DFT results

LaIrGa₂ (space group #63)
functional: PBEsol
heat of formation: -0.71 eV/atom

Pb₂Cd₂SnS₅ (space group #107)
functional: HSE06
heat of formation: -0.50 eV/atom

Ti₂Zr₂S₇Se (space group #156)
functional: PET-OMat-S+D3(BJ) (machine-learned potential)
heat of formation: -1.47 eV/atom

Fe7Ru (space group Fm-3m)
functional: HSE06
heat of formation: 0.04 eV/atom

Ta₅VRhNi (space group #1), P1 order with 50% unlike pairs
functional: HSE06
remark: doubtful: it includes the strain energy of another functional's geometry
heat of formation: -0.21 eV/atom

ZnPbHg₆Se₈ (space group #6)
functional: PET-OMAD-S (machine-learned potential)
heat of formation: -0.25 eV/atom

Co3Ni2Si5 (space group C2/m)
functional: MACE-MPA-0 (machine-learned potential)
heat of formation: -0.36 eV/atom

Zr₅In (space group #65)
functional: vdW-DF-C09
remark: doubtful: it includes the strain energy of another functional's geometry
heat of formation: -0.16 eV/atom